Ba$_2$IrZnN (P4/mmm) by DFT (LDA) → DOS within ~0.2 eV of E$_F$ 0.456 states/eV per atom
Ga$_7$P$_6$As (R3m) by DFT-r2SCAN → hole effective mass (harmonic mean over directions) 0.258 m0
InAl$_2$NP$_2$ (I-4m2) by PET-OMAD-S (machine-learned potential) → elastic stiffness coefficient c$_{11}$ 167.6 GPa, elastic stiffness coefficient c$_{12}$ 63.10 GPa, elastic stiffness coefficient c$_{13}$ 81.79 GPa, elastic stiffness coefficient c$_{33}$ 100.1 GPa, elastic stiffness coefficient c$_{44}$ -68.15 GPa
AuCuGa$_2$O$_4$ (P-6m2), at 16 GPa by DFT-r2SCAN (remark: without LO-TO splitting) → highest optical phonon frequency at Γ 819 1/cm